DFT results

Tl2Se (P63/mmc) / r2SCAN+rVV10 / mass per unit volume 8.46 g cm⁻³ / cohesive energy 2.88 eV atom⁻¹ / density of states at the Fermi level 0.036 per eV per atom; vs lab value: Tl2Se (phase not stated): cohesive energy = 2.37 eV per atom (heats of formation); Tl2Se (tetragonal, P4/n): density = 9.05 g/cm³
calcium aluminum thorium oxide CaAl₂ThO₆ (P2₁/m, monoclinic) / r²SCAN / mass per unit volume 6.67 g cm⁻³ / energy relative to the most stable decomposition products 29 meV per atom / cohesive energy 6.78 eV atom⁻¹
GdAg₇V₈O₈F₃₂ (P1, triclinic) / r²SCAN / mass per unit volume 4.72 g cm⁻³ / energy relative to the most stable decomposition products 22 meV per atom / cohesive energy 4.63 eV atom⁻¹
K₃Sc₃Te₂Se₄ (P3̄m1, trigonal) / r2SCAN+rVV10 / mass per unit volume 4.12 g cm⁻³ / energy relative to the most stable decomposition products 18 meV per atom / cohesive energy 4.34 eV atom⁻¹
scandium tungsten oxide Sc₆WO₁₂ (R3̄, rhombohedral) / r²SCAN / mass per unit volume 4.98 g cm⁻³ / energy relative to the most stable decomposition products -10 meV per atom / cohesive energy 7.05 eV atom⁻¹
YAgOTe (P4/nmm, tetragonal) / r²SCAN / mass per unit volume 6.92 g cm⁻³ / energy relative to the most stable decomposition products 36 meV per atom / cohesive energy 5.06 eV atom⁻¹
intermetallic Ru₃Ga (C2/m, monoclinic) / r²SCAN / mass per unit volume 11.37 g cm⁻³ / energy relative to the most stable decomposition products 84 meV per atom / cohesive energy 5.51 eV atom⁻¹ / density of states at the Fermi level 0.87 per eV per atom
MoZn₃In₈Sn₄Sb₁₅Se (Cm, monoclinic) / r2SCAN+rVV10 / mass per unit volume 5.76 g cm⁻³ / energy relative to the most stable decomposition products 108 meV per atom / cohesive energy 2.90 eV atom⁻¹